| Compound | System | Method | Mean bond length from Ir to hydroxide [Å] | Mean bond length from Ir to water [Å] | Mean number of hydrogen bonds donated to the outer waters | Mean number of hydrogen bonds accepted from the outer waters |
|---|---|---|---|---|---|---|
| [Ir(OH)₂(H₂O)₄]⁺(aq) | octahedrally coordinated, singlet spin state | B3LYP-D4/C-PCM with 12 explicit outer waters | 2.041 | 2.090 | 8.7 | 6 |